Calculated properties

We ran DFT (r2SCAN) on BaHfTa₂O₈ (space group P-3m1) and found that its volume is 18.0 A^3/atom.